DFT results

* IrSe$_2$F [R3m, rhombohedral]: r2SCAN+rVV10 electron effective mass for density of states calculations 5.6 m_e, CB effective density of states at 300 K 3.3e+20 per cm³, energy separation between the two lowest conduction bands 1.29 eV, effective hole mass 1.7 m_e, hole density-of-states effective mass 6.5 m_e, valence band effective density of states N$_v$ at 300 K 4.1e+20 per cm³
* calcium yttrium fluoride CaY$_2$F$_8$ [C2/m, monoclinic]: DFT (r2SCAN) electron effective mass for density of states calculations 1.1 m_e, CB effective density of states at 300 K 2.8e+19 per cm³, energy separation between the two lowest conduction bands 0.72 eV, effective hole mass 5.7 m_e, hole density-of-states effective mass 10 m_e, valence band effective density of states N$_v$ at 300 K 8.5e+20 per cm³
* ordered Hg$_{0.5}$Zn$_{0.5}$Te [P$\bar{4}$m2, tetragonal]: r2SCAN+rVV10 electron effective mass for density of states calculations 0.051 m_e, CB effective density of states at 300 K 2.9e+17 per cm³, energy separation between the two lowest conduction bands 1.70 eV, effective hole mass 0.41 m_e, hole density-of-states effective mass 0.84 m_e, valence band effective density of states N$_v$ at 300 K 1.9e+19 per cm³
* K$_2$PdICl$_3$ [Amm2, orthorhombic]: r2SCAN+rVV10 electron effective mass for density of states calculations 1.1 m_e, CB effective density of states at 300 K 3e+19 per cm³, energy separation between the two lowest conduction bands 4.11 eV, effective hole mass 1.5 m_e, hole density-of-states effective mass 6.3 m_e, valence band effective density of states N$_v$ at 300 K 4e+20 per cm³
* Tl3In3CrBr8 [C2/m]: r2SCAN+U+rVV10 electron effective mass for density of states calculations 9.6 m_e, CB effective density of states at 300 K 7.4e+20 per cm³, energy separation to the next conduction band of the same spin 0.44 eV, effective hole mass 0.51 m_e, hole density-of-states effective mass 0.61 m_e, valence band effective density of states N$_v$ at 300 K 1.2e+19 per cm³
* Cu3ScS3 [R-3]: DFT (r2SCAN) electron effective mass for density of states calculations 3.2 m_e, CB effective density of states at 300 K 1.5e+20 per cm³, energy separation between the two lowest conduction bands 0.09 eV, effective hole mass 0.67 m_e, hole density-of-states effective mass 1.3 m_e, valence band effective density of states N$_v$ at 300 K 3.6e+19 per cm³
* cesium europium fluoride Cs$_3$EuF$_6$ [R$\bar{3}$m, rhombohedral]: DFT (r2SCAN) electron effective mass for density of states calculations 19 m_e, CB effective density of states at 300 K 2.1e+21 per cm³, energy separation to the next conduction band of the same spin 3.60 eV, opposite-spin CB edge relative to the overall CB minimum 3.67 eV, hole density-of-states effective mass 32 m_e, valence band effective density of states N$_v$ at 300 K 4.5e+21 per cm³
* lanthanum iron indium oxide La$_2$FeInO$_6$ [P2$_1$/c, monoclinic]: r2SCAN+U electron effective mass for density of states calculations 14 m_e, CB effective density of states at 300 K 1.3e+21 per cm³, energy separation to the next conduction band of the same spin 0.00 eV, effective hole mass 1.3 m_e, hole density-of-states effective mass 2.5 m_e, valence band effective density of states N$_v$ at 300 K 9.9e+19 per cm³
* Mn2In2O7 [Fd-3m]: r2SCAN+U electron effective mass for density of states calculations 0.25 m_e, CB effective density of states at 300 K 3.1e+18 per cm³, energy separation to the next conduction band of the same spin 1.03 eV, opposite-spin CB edge relative to the overall CB minimum 0.37 eV, effective hole mass 4.3 m_e, hole density-of-states effective mass 14 m_e
* C$_{12}$H$_{11}$Br$_2$NO$_2$ [P$\bar{1}$, triclinic]: r2SCAN+rVV10 electron effective mass for density of states calculations 9.7 m_e, CB effective density of states at 300 K 7.6e+20 per cm³, energy separation between the two lowest conduction bands 0.01 eV, effective hole mass 4.2 m_e, hole density-of-states effective mass 5.6 m_e, valence band effective density of states N$_v$ at 300 K 3.3e+20 per cm³
* Fr2KI3 [P-3m1]: r2SCAN+rVV10 electron effective mass for density of states calculations 0.33 m_e, CB effective density of states at 300 K 4.7e+18 per cm³, energy separation between the two lowest conduction bands 1.22 eV, effective hole mass 4.2 m_e, hole density-of-states effective mass 5.5 m_e, valence band effective density of states N$_v$ at 300 K 3.2e+20 per cm³
* rubidium sodium cadmium bromide Rb$_3$Na$_3$CdBr$_8$ [R$\bar{3}$m, rhombohedral]: r2SCAN+rVV10 electron effective mass for density of states calculations 0.46 m_e, CB effective density of states at 300 K 7.9e+18 per cm³, energy separation between the two lowest conduction bands 1.55 eV, effective hole mass 4.4 m_e, hole density-of-states effective mass 9.1 m_e, valence band effective density of states N$_v$ at 300 K 6.9e+20 per cm³
* Cs8Ni3O8 [C2/m]: r2SCAN+U+rVV10 electron effective mass for density of states calculations 19 m_e, CB effective density of states at 300 K 2e+21 per cm³, energy separation to the next conduction band of the same spin 0.02 eV, effective hole mass 9.5 m_e, hole density-of-states effective mass 8.9 m_e, valence band effective density of states N$_v$ at 300 K 6.6e+20 per cm³
* sodium calcium iron chloride Na$_2$CaFeCl$_6$ [P1, triclinic]: r2SCAN+U electron effective mass for density of states calculations 8.6 m_e, CB effective density of states at 300 K 6.4e+20 per cm³, energy separation to the next conduction band of the same spin 0.04 eV, opposite-spin CB edge relative to the overall CB minimum 1.38 eV, effective hole mass 20 m_e, hole density-of-states effective mass 14 m_e
* Rb$_3$OI [P6$_3$/mmc, hexagonal]: r2SCAN+rVV10 electron effective mass for density of states calculations 0.34 m_e, CB effective density of states at 300 K 5e+18 per cm³, energy separation between the two lowest conduction bands 0.43 eV, effective hole mass 6.2 m_e, hole density-of-states effective mass 4.6 m_e, valence band effective density of states N$_v$ at 300 K 2.5e+20 per cm³
* C$_7$H$_5$ClO$_2$Ru [P2$_1$/c, monoclinic]: r2SCAN+rVV10 electron effective mass for density of states calculations 8.6 m_e, CB effective density of states at 300 K 6.4e+20 per cm³, energy separation between the two lowest conduction bands 0.00 eV, hole density-of-states effective mass 26 m_e, valence band effective density of states N$_v$ at 300 K 3.3e+21 per cm³, E(VB) − E(VB−1) 0.00 eV
* Cs$_3$SiS$_3$ [C2/m, monoclinic]: r2SCAN+rVV10 electron effective mass for density of states calculations 1.6 m_e, CB effective density of states at 300 K 5.1e+19 per cm³, energy separation between the two lowest conduction bands 0.49 eV, effective hole mass 1.9 m_e, hole density-of-states effective mass 2.7 m_e, valence band effective density of states N$_v$ at 300 K 1.1e+20 per cm³
* β-strontium carbodiimide: DFT (r2SCAN) electron effective mass for density of states calculations 0.59 m_e, CB effective density of states at 300 K 1.1e+19 per cm³, energy separation between the two lowest conduction bands 3.09 eV, effective hole mass 1.2 m_e, hole density-of-states effective mass 2.3 m_e, valence band effective density of states N$_v$ at 300 K 8.8e+19 per cm³
* RbVO(SO4)2 [P212121]: DFT (r2SCAN) electron effective mass for density of states calculations 11 m_e, CB effective density of states at 300 K 9e+20 per cm³, energy separation between the two lowest conduction bands 0.00 eV, effective hole mass 18 m_e, hole density-of-states effective mass 10 m_e, valence band effective density of states N$_v$ at 300 K 8.4e+20 per cm³
* Sr3Er2UAs6 [C2/m]: r2SCAN+rVV10 electron effective mass for density of states calculations 13 m_e, CB effective density of states at 300 K 1.2e+21 per cm³, energy separation between the two lowest conduction bands 0.17 eV, effective hole mass 1.4 m_e, hole density-of-states effective mass 3.7 m_e, valence band effective density of states N$_v$ at 300 K 1.8e+20 per cm³
* rosiaite-type strontium metaantimonate: DFT (r2SCAN) electron effective mass for density of states calculations 0.43 m_e, CB effective density of states at 300 K 7e+18 per cm³, energy separation between the two lowest conduction bands 2.89 eV, effective hole mass 5.3 m_e, hole density-of-states effective mass 8.5 m_e, valence band effective density of states N$_v$ at 300 K 6.2e+20 per cm³
* Cr$_2$P$_3$TeO$_{12}$ [Cc, monoclinic]: r2SCAN+U electron effective mass for density of states calculations 3.6 m_e, CB effective density of states at 300 K 1.7e+20 per cm³, energy separation to the next conduction band of the same spin 0.01 eV, opposite-spin CB edge relative to the overall CB minimum 0.06 eV, effective hole mass 14 m_e, hole density-of-states effective mass 10 m_e
* cesium potassium cadmium chloride Cs$_3$K$_3$CdCl$_8$ [R$\bar{3}$m, rhombohedral]: r2SCAN+rVV10 electron effective mass for density of states calculations 0.54 m_e, CB effective density of states at 300 K 1e+19 per cm³, energy separation between the two lowest conduction bands 1.39 eV, effective hole mass 29 m_e, hole density-of-states effective mass 20 m_e, valence band effective density of states N$_v$ at 300 K 2.2e+21 per cm³
* holmium thulium nitride Ho$_3$Tm$_5$N$_8$ [R$\bar{3}$m, rhombohedral]: DFT (r2SCAN) electron effective mass for density of states calculations 0.56 m_e, CB effective density of states at 300 K 1e+19 per cm³, energy separation between the two lowest conduction bands 0.00 eV, effective hole mass 0.47 m_e, hole density-of-states effective mass 1.2 m_e, valence band effective density of states N$_v$ at 300 K 3.1e+19 per cm³
* Sr$_4$Al$_6$PoO$_{12}$ [I$\bar{4}$3m, cubic]: DFT (r2SCAN) electron effective mass for density of states calculations 0.35 m_e, CB effective density of states at 300 K 5.3e+18 per cm³, energy separation between the two lowest conduction bands 1.71 eV, effective hole mass 6.1 m_e, hole density-of-states effective mass 17 m_e, valence band effective density of states N$_v$ at 300 K 1.7e+21 per cm³
* La5GaSe8 [I-4]: r2SCAN+rVV10 electron effective mass for density of states calculations 0.75 m_e, CB effective density of states at 300 K 1.6e+19 per cm³, energy separation between the two lowest conduction bands 0.20 eV, effective hole mass 0.80 m_e, hole density-of-states effective mass 1.5 m_e, valence band effective density of states N$_v$ at 300 K 4.4e+19 per cm³
* α-dicobalt diphosphate: r2SCAN+U electron effective mass for density of states calculations 21 m_e, CB effective density of states at 300 K 2.4e+21 per cm³, energy separation to the next conduction band of the same spin 0.00 eV, effective hole mass 14 m_e, hole density-of-states effective mass 8.6 m_e, valence band effective density of states N$_v$ at 300 K 6.3e+20 per cm³
* orthorhombic terbium orthochromite: r2SCAN+U electron effective mass for density of states calculations 3.8 m_e, CB effective density of states at 300 K 1.9e+20 per cm³, energy separation to the next conduction band of the same spin 0.00 eV, effective hole mass 3.7 m_e, hole density-of-states effective mass 7.5 m_e, valence band effective density of states N$_v$ at 300 K 5.1e+20 per cm³
* strontium magnesium nickel hydride SrMgNiH$_4$ [P2$_1$3, cubic]: DFT (r2SCAN) electron effective mass for density of states calculations 6.5 m_e, CB effective density of states at 300 K 4.2e+20 per cm³, energy separation between the two lowest conduction bands 0.00 eV, effective hole mass 2.3 m_e, hole density-of-states effective mass 11 m_e, valence band effective density of states N$_v$ at 300 K 8.7e+20 per cm³
* Rb2GeP2 [Ibam]: r2SCAN+rVV10 electron effective mass for density of states calculations 2.5 m_e, CB effective density of states at 300 K 1e+20 per cm³, energy separation between the two lowest conduction bands 0.00 eV, effective hole mass 1.1 m_e, hole density-of-states effective mass 1.3 m_e, valence band effective density of states N$_v$ at 300 K 3.8e+19 per cm³
* strontium manganese molybdenum oxide Sr$_2$MnMoO$_6$ [I4/m, tetragonal]: r2SCAN+U electron effective mass for density of states calculations 3.9 m_e, CB effective density of states at 300 K 2e+20 per cm³, energy separation to the next conduction band of the same spin 0.32 eV, effective hole mass 2.3 m_e, hole density-of-states effective mass 3.9 m_e, valence band effective density of states N$_v$ at 300 K 1.9e+20 per cm³
* Tc(SeO$_3$)$_2$ [P2$_1$/c, monoclinic]: DFT (r2SCAN) electron effective mass for density of states calculations 12 m_e, CB effective density of states at 300 K 1.1e+21 per cm³, energy separation to the next conduction band of the same spin 0.00 eV, effective hole mass 3.4 m_e, hole density-of-states effective mass 3.3 m_e, valence band effective density of states N$_v$ at 300 K 1.5e+20 per cm³